DFT results

compound	space group	theory	bulk modulus [GPa]
Ti4Pt4In2BiSb	I-4, tetragonal	DFT (PBEsol)	142
Mg3Y2Lu	P4/mmm	MACE-MPA-0 (machine-learned potential)	44
In3PSb2	I-4m2	PET-MAD-S 1.6 (machine-learned potential)	49
CsLiTe	P4/nmm, tetragonal	DFT (PBEsol)	18
ordered Mg0.25Zn0.75Se	P-43m, cubic	PET-MAD-S 1.6 (machine-learned potential)	57
ordered TiNiGe0.5Si0.5	R3m, rhombohedral	DFT (PBEsol)	166
ordered In0.6Ga0.4P0.6Sb0.4	R3m, rhombohedral	PET-OMat-S+D3(BJ) (machine-learned potential)	53
ScRu2P2	I4/mmm, tetragonal	HSE06 hybrid DFT	211